Computed values

When PbBiO(PO₄) (#2) is calculated with DFT (r2SCAN), the elastic constant (C24) is 2.2 GPa, the elastic constant (C25) is 14.5 GPa, the elastic constant (C26) is -4.7 GPa, the elastic constant (C34) is -12.0 GPa, the elastic constant (C35) is -18.1 GPa and the elastic constant (C36) is 17.5 GPa.

We ran DFT (r2SCAN) on MgNi₁₁ (#12) and found that its elastic constant (C46) is -37.6 GPa.